DFT results

Calculations on tricarbonyl(trimethylenemethane)ruthenium adsorbed on bare noncrystalline Al$_2$O$_3$ (1.11 nm² supercell) with HSE06-D3(BJ)//r2SCAN+rVV10 (remark: not checked against measurements; one patch of a glass that a learned potential made; the adsorbed molecule has a nearly broken bond) yield a molecular adsorption energy (negative if bound) of -1.43 eV.
With HSE06-D3(BJ)//r2SCAN+rVV10, we obtain for the reaction O-H* + GaCl3 → O-GaCl2* + HCl at a full inhibitor layer of (dimethylamino)trimethylsilane (bound by SiMe3(NMe2) + H* → SiC3H9* + C2H7N; 2.5 per nm²), less one molecule per cell, on amorphous HfO2 with 6.7 OH per nm² (1.19 nm² cell) (remark: not checked against measurements; one patch of a glass that a learned potential made) a reaction energy (from the separated reactants to the adsorbed products) of -1.82 eV and a reaction energy (from the separated reactants to the separated products) of -1.46 eV.
Calculations on the reaction O-H* + Mn(iPr-amd)2 → O-Mn(iPr-amd)* + HiPr-amd (Mn(iPr-amd)2 = bis(N,N'-diisopropylacetamidinato)manganese) on model SiOCH: methylated a-SiO$_2$, 2.8 Si-CH$_3$ nm⁻², 1.4 OH nm⁻² (1.45 nm² slab cell, gas phase at 10 Pa) with transition-state theory on HSE06-D3(BJ)//r2SCAN+rVV10 (remark: r2SCAN+rVV10 missed its lab check on sticking probabilities; an upper limit; no saddle was found; one patch of a glass that a learned potential made; the slab may have a lower form) yield a log10 of the reaction probability per collision (250 °C) of 0.0.
With transition-state theory on optB88-vdW//r2SCAN+rVV10, we obtain for MoCl5 adsorbed on a full inhibitor layer of 1,3-diisopropylimidazol-2-ylidene (bound by IiPr → C9H15N2* + ½ H2; 1.7 per nm²) on clean TiN(100) (1.78 nm² slab cell, gas phase at 10 Pa) (remark: not checked against measurements; its electronic state is in doubt; with estimated vibrations) a log10 of the equilibrium fractional coverage by the intact molecule, ignoring reactions (400 °C) of 0.0.
Calculations on the reaction Ru(dmbd)(CO)2* + H2 → RuH(dmbd)(CO)2* + H* (with that H on an atom that held the fragment) on amorphous MoO3 with 4.1 OH per nm² (a model of molybdenum's native oxide), carrying the product of Ru(dmbd)(CO)3 → Ru(dmbd)(CO)2* + CO (1.46 nm² supercell) with r2SCAN+rVV10 (remark: not checked against measurements; a structure isn't fully relaxed; its electronic state is in doubt; one patch of a glass that a learned potential made; the precursor's own reaction is doubtful; the reference surface relaxed to a lower form) yield a reaction energy (from the separated reactants to the adsorbed products) of -0.88 eV.
Calculations on the reaction N-H* + Ru(EtCp)2 → N-Ru(EtCp)* + EtCpH (Ru(EtCp)2 = bis(ethylcyclopentadienyl)ruthenium) at a full inhibitor layer of octylphosphonic acid (bound by OctPO3H2 + NH2* → PC8H18O3* + NH3; 4.3 per nm²) on non-crystalline Si$_3$N$_4$ with 4.3 surface NH$_2$ and 4.3 surface NH per square nanometer (1.16 nm² slab cell, gas phase at 10 Pa) with transition-state theory on optB88-vdW//r2SCAN+rVV10 (remark: not checked against measurements; from a constrained structure, not a true saddle; its edge-sharing tetrahedra may be unusually reactive; one patch of a glass that a learned potential made; other bonds change too; the final products' energy is unknown; the slab has a lower form; with estimated vibrations) yield a log10 of the net rate per site in s⁻¹, ignoring competing reactions (150 °C) of -91.6, a log10 of the net rate per site in s⁻¹, ignoring competing reactions (250 °C) of -74.4 and a log10 of the net rate per site in s⁻¹, ignoring competing reactions (350 °C) of -62.7.
Calculations on the reaction [C4H9S]* + MoO2Cl2 → Cl* + [C4H9S]MoO2Cl at a full inhibitor layer of butanethiol (bound by BuSH → C4H9S* + ½ H2; 6.1 per nm²), less one molecule per cell, on bare W(110) (1.48 nm² cell, gas at 10 Pa) with transition-state theory on r2SCAN+rVV10 (remark: not checked against measurements; from a constrained structure, not a true saddle; the adsorbed precursor is ionized, so this holds only at about one per cell; the reference layer relaxed to a lower form; the top may be a constrained point on the way into the layer; with estimated vibrations) yield a log10 of the net rate per site in s⁻¹, ignoring competing reactions (250 °C) of -3.4, a log10 of the net rate per site in s⁻¹, ignoring competing reactions (400 °C) of -1.4 and a log10 of the net rate per site in s⁻¹, ignoring competing reactions (550 °C) of -0.2.
Calculations on the reaction Al(iBu)3 → Al(iBu)2* + iBu* (Al(iBu)3 = triisobutylaluminium) at a full inhibitor layer of butanethiol (bound by BuSH → C4H9S* + ½ H2; 5.9 per nm²), less one molecule per cell, on Mo(110) (clean surface) (1.54 nm² slab cell, gas phase at 10 Pa) with transition-state theory on optB88-vdW//r2SCAN+rVV10 (remark: not checked against measurements; a surface atom is drawn up, over an unknown barrier; from a constrained structure, not a true saddle; the final products' energy is unknown; with estimated vibrations) yield a log10 of the net rate per site in s⁻¹, ignoring competing reactions (150 °C) of -62.5, a log10 of the net rate per site in s⁻¹, ignoring competing reactions (250 °C) of -51.3 and a log10 of the net rate per site in s⁻¹, ignoring competing reactions (350 °C) of -43.6.
With optB88-vdW//r2SCAN+rVV10, we obtain for the reaction Ru(EtCp)2 → C14H17Ru* + H* (by C-H scission; Ru(EtCp)2 = bis(ethylcyclopentadienyl)ruthenium) at a full inhibitor layer of (dimethylamino)trimethylsilane (bound by SiMe3(NMe2) → SiC5H14N* + ½ H2; 2.0 per nm²), less one molecule per cell, on Cu(100) (clean surface) (1.01 nm² supercell) (remark: not checked against measurements; crowded by its periodic images) an activation barrier (from the adsorbed state) of 1.30 eV.
With transition-state theory on rev-vdW-DF2//r2SCAN+rVV10, we obtain for the reaction MoOCl3* + H2 → MoHCl3(OH)* on amorphous TiO$_2$ with 4.1 OH per nm², carrying the product of O-H* + MoOCl$_4$ → O-MoOCl$_3$* + HCl (1.46 nm² slab cell, gas phase at 10 Pa) (remark: not checked against measurements; one patch of a glass that a learned potential made; with estimated vibrations) a log10 of the rate constant of the reaction from the adsorbed state in s⁻¹ (250 °C) of -4.8.
Calculations on the reaction Si-H* + Hf(NEtMe)4 → Si-Hf(NEtMe)3* + HNEtMe (Hf(NEtMe)4 = tetrakis(ethylmethylamido)hafnium) on OH- and H-passivated Si(100)-(2×1) with one of each on every dimer and the OH groups lined up on a single side of the row (1.18 nm² supercell) with rev-vdW-DF2//r2SCAN+rVV10 (remark: r2SCAN+rVV10 missed its lab check on barriers; crowded by its periodic images) yield an activation barrier (from the adsorbed state) of 0.98 eV and a transition-state energy (relative to the separated reactants) of -0.16 eV.
With transition-state theory on optB88-vdW//r2SCAN+rVV10, we obtain for the reaction [C4H9S]* + SiH(NMe2)3 → NMe2* + [C4H9S]SiH(NMe2)2 (SiH(NMe2)3 = tris(dimethylamino)silane) at a full inhibitor layer of butanethiol (bound by BuSH → C4H9S* + ½ H2; 5.7 per nm²), less one molecule per cell, on bare Ru(0001) (1.57 nm² cell, gas at 10 Pa) (remark: not checked against measurements; from a constrained structure, not a true saddle; with estimated vibrations) a log10 of the rate constant of the reaction from the adsorbed state in s⁻¹ (250 °C) of -35.2.
Calculations on the reaction O-H* + Zr(NMe2)4 → O-Zr(NMe2)3* + HNMe2 (Zr(NMe2)4 = tetrakis(dimethylamido)zirconium) at a full inhibitor layer of butanethiol (bound by BuSH + OH* → C4H9S* + H2O; 3.0 per nm²) on hydroxylated m-ZrO$_2$(-111) with 4.5 × 10¹⁴ bridging OH/cm² (1.33 nm² slab cell, gas phase at 10 Pa) with transition-state theory on r2SCAN+rVV10 (remark: not checked against measurements; an unconfirmed saddle; other bonds change too; the true top may be higher; with estimated vibrations) yield a log10 of the reaction probability per collision (250 °C) of -3.1.